- SiO2(0001) (α-quartz, 9.7 geminal silanols/nm²), surface O atom (bonded to Si; accepting an H bond from N, accepting an H bond from O; 0.1 Å below the adsorbate-free surface's top heavy atom) beside reacted Sn(NMe2)4 (turned into C8H26N4Sn (with H2 from the slab, on O)), adsorption density 0.70 nm⁻²: r2SCAN+rVV10 (remark: other products may be lower) bond length O-Si 1.58 Å, hydrogen-bond length from H to its acceptor (accepted from O) 1.43 Å, hydrogen-bond length from H to its acceptor (accepted from N) 1.57 Å